First-principles data

Compound & Symmetry & System & Theory & Result \\
\hline
monoclinic AlCdCuS₃ & Cm & Na-for-Al substitution & the study of a defect (r2SCAN, against HSE06's band edges) & defect formation energy (DFE) with EF at the center of the band gap, under defect-favoring growth conditions 0.78 eV \\
monoclinic Ag₂CdS₂Se₂Si & C2 & Co-for-Si substitution & the study of a defect (r2SCAN, against HSE06's band edges) & defect formation energy (DFE) with EF at the center of the band gap, under defect-favoring growth conditions 0.92 eV \\
1T-S₂Zr & - & Sc-for-Zr substitution & the study of a defect (r2SCAN+rVV10, against HSE06's band edges) & defect formation energy (DFE) with EF at the center of the band gap, under defect-favoring growth conditions 0.50 eV \\
bixbyite In₂O₃ & - & Ca-for-In substitution & the study of a defect (r2SCAN, against HSE06's band edges, with one trapped carrier's self-interaction removed) & defect formation energy (DFE) with EF at the center of the band gap, under defect-favoring growth conditions 1.64 eV \\
LiNbO3-type ZnSnO3 & R3c & interstitial Ga & the study of a defect (r2SCAN, against HSE06's band edges) & defect formation energy (DFE) with EF at the center of the band gap, under defect-favoring growth conditions -1.13 eV; formation energy of the interstitial with the Fermi level at midgap, referenced to the pure element -2.33 eV \\
orthorhombic AsS & Pbcn & F in an interstitial position & the study of a defect (r2SCAN+rVV10, against HSE06's band edges) & defect formation energy (DFE) with EF at the center of the band gap, under defect-favoring growth conditions 1.32 eV; formation energy of the interstitial with the Fermi level at midgap, referenced to the pure element -1.74 eV \\
rhombohedral MoO₆Sr₃ & R3̄ & Zr-for-Mo substitution & the study of a defect (r2SCAN, against HSE06's band edges, with one trapped carrier's self-interaction removed) & defect formation energy (DFE) with EF at the center of the band gap, under defect-favoring growth conditions 1.58 eV \\
cubic ordered InAs₀.₂₅P₀.₇₅ & P4̄3m & Cl in an interstitial position & the study of a defect (r2SCAN+rVV10, against HSE06's band edges) & defect formation energy (DFE) with EF at the center of the band gap, under defect-favoring growth conditions 2.48 eV; formation energy of the interstitial with the Fermi level at midgap, referenced to the pure element 0.77 eV \\
rhombohedral AsInSeZn & R3m & Pd in an interstitial position & the study of a defect (r2SCAN+rVV10, against HSE06's band edges) & defect formation energy (DFE) with EF at the center of the band gap, under defect-favoring growth conditions 1.85 eV; formation energy of the interstitial with the Fermi level at midgap, referenced to the pure element 1.19 eV \\
Al₅La₃O₁₂ garnet & - & Cd in an interstitial position & the study of a defect (r2SCAN, against HSE06's band edges, with one trapped carrier's self-interaction removed) & defect formation energy (DFE) with EF at the center of the band gap, under defect-favoring growth conditions 3.36 eV; formation energy of the interstitial with the Fermi level at midgap, referenced to the pure element 3.36 eV \\
HgZn3Se4 & Pmn21 & N on Se's site & the study of a defect (r2SCAN+rVV10, against HSE06's band edges) & defect formation energy (DFE) with EF at the center of the band gap, under defect-favoring growth conditions 2.94 eV \\
MgB7 & Imma & interstitial H & the study of a defect (r2SCAN, against HSE06's band edges) & defect formation energy (DFE) with EF at the center of the band gap, under defect-favoring growth conditions 0.95 eV \\